{"formula": "Ba3Ag2Au3", "sg": "Cmcm", "xc": "r2SCAN", "Bader volume averaged over Ba sites [Å³]": 28.8, "Bader volume averaged over Ag sites [Å³]": 26.9, "Bader volume averaged over Au sites [Å³]": 33.8}
{"formula": "Ba3ZnAl4", "sg": "Pmmn", "xc": "r2SCAN", "Bader volume averaged over Ba sites [Å³]": 32.0, "Bader volume averaged over Zn sites [Å³]": 26.6, "Bader volume averaged over Al sites [Å³]": 32.3}